When the (1 0 0) strontium peroxide surface (space group Immm, no. 71) (14.7 Å thick film) is calculated with SevenNet-0 (machine-learned potential), the surface energy per unit area is 0.71 J/m².

When a (0 1 0)-oriented surface of magnesium titanium nitride (MgTi₄N₅) (space group Immm, no. 71) (4.2 Å thick film) is calculated with r2SCAN+rVV10, the surface energy per unit area is 1.65 J/m².

We ran PET-OMat-S (machine-learned potential) on the (0 0 1) cobalt tellurite surface (space group Pnma, no. 62) (5.3 Å thick film) (remark: not the ground state) and found that its surface energy per unit area is 0.32 J/m².

We ran HISS on a (0 1 0)-oriented surface of AgCu₃Au₄Sn₄ intermetallic (space group C2/m, no. 12) (13.1 Å thick film) (remark: doubtful: it includes the strain energy of another functional's geometry) and found that its surface energy per unit area is 0.84 J/m².

We ran DFT-r2SCAN on a (101̄0)-oriented surface of Y₂ZrIr₃ intermetallic (space group P6₃/mmc, no. 194) (9.8 Å thick film) and found that its surface energy per unit area is 1.86 J/m².

When the (110) surface of Co3Ga2Al (space group P4/mmm) (4.0 Å film) is calculated with DFT-r2SCAN, the surface energy per unit area is 1.71 J/m².

When the (1 0 0) AsCa₂H surface (space group P4/nmm, no. 129) (4.4 Å thick film) is calculated with SevenNet-l3i5 (machine-learned potential), the surface energy per unit area is 0.44 J/m².

When the (100) surface of GaAl2AsSb2 (space group I-4m2) (10.6 Å film) is calculated with PBEsol+D3(BJ) (remark: doubtful: it includes the strain energy of another functional's geometry), the surface energy per unit area is 0.89 J/m².

We ran WC on a (1 1 0)-oriented surface of MoNi₂Al intermetallic (space group P4/mmm, no. 123) (7.6 Å thick film) (remark: doubtful: it includes the strain energy of another functional's geometry) and found that its surface energy per unit area is 2.29 J/m².

We ran DFT-r2SCAN on a (1 1 0)-oriented surface of Mg₅PdCu₄ intermetallic (space group P4/mmm, no. 123) (8.8 Å thick film) and found that its surface energy per unit area is 1.10 J/m².

When the (110) surface of MgScRhPd (space group F-43m) (6.7 Å film) is calculated with optB86b-vdW (remark: doubtful: it includes the strain energy of another functional's geometry), the surface energy per unit area is 1.60 J/m².

When the (110) surface of CsRb4Br5 (space group I4/mmm) (10.4 Å film) is calculated with mBEEF (remark: doubtful: it includes the strain energy of another functional's geometry), the surface energy per unit area is 0.12 J/m².

We ran PET-OMat-S (machine-learned potential) on the (10-10) surface of KSrSb (space group P63/mmc) (10.0 Å film) and found that its surface energy per unit area is 0.74 J/m².

When a (101̄0)-oriented surface of rubidium thallium iodide (RbTlI₂) (space group R3̄m, no. 166) (7.2 Å thick film) is calculated with r2SCAN+SOC (remark: doubtful: it includes the strain energy of another functional's geometry), the surface energy per unit area is 0.19 J/m².

We ran SevenNet-l3i5 (machine-learned potential) on the (11-20) surface of InSnBi (space group P3m1) (3.4 Å film) and found that its surface energy per unit area is 0.28 J/m².

We ran DFT-PBEsol on the (001) surface of Ta6Mo (space group I4/mmm) (11.5 Å film) and found that its surface energy per unit area is 2.90 J/m².